Q: What does r²SCAN with HSE06 band edges give for an interstitial H atom in ZnLa2BaS5 (#140)?
A: The transition level above valence band (+1/-1) is 1.92 eV and the transition level below conduction band (+1/-1) is 0.41 eV.

Task: estimate the r²SCAN with HSE06 band edges result for a Cu monovacancy in aktashite (Hg3Cu6As4S12) (crystallographic site 9b, atomic coordinates (0.03, 0.6, 0)).
Answer: transition level above valence band (0/-1) 0.04 eV and transition level below conduction band (0/-1) 1.21 eV